{"compound": "bare Pd(111)", "system": "Mo atom (in C5MoO5; bonded to 4 C and O, and to 2 Pd of the surface) of reacted Mo(CO)6 (split into C5MoO5 (on Pd) and CO (on Pd)), coverage 0.95 per nm²", "method": "r²SCAN+rVV10", "remark": "other products may be lower", "smallest bonded Mo–C distance [Å]": 2.00, "distance from Mo to its farthest bonded C neighbor [Å]": 2.11, "Mo-O bond distance [Å]": 2.36, "shortest Mo–Pd_surf bond distance [Å]": 2.62, "maximum Mo–Pd bond distance to the substrate [Å]": 2.64, "height z (z = 0 at the top heavy atom of the adsorbate-free surface) [Å]": 2.1}